DFT results

hexagonal lanthanum oxide, pair made of N replacing O and Ge replacing La, charge +1, spin 1/2, on the O site with 4 La at a mean 2.39 Å, about C1 symmetry, nucleus: N with 1 Ge at 1.83 Å and 4 La at 2.61 to 3.26 Å, part of the defect and with the most spin
functional: HSE06
remark: this charge is never the stable one
a_iso(¹⁴N): 23.7 MHz
¹⁴N anisotropic hyperfine constant b (A∥ = a + 2b): 36.4 MHz
net unpaired spin inside the atomic Voronoi polyhedron: 0.831 electrons
site-projected net spin of s character (PAW sphere): 0.019 electrons
PAW-sphere p spin population of the atom: 0.518 electrons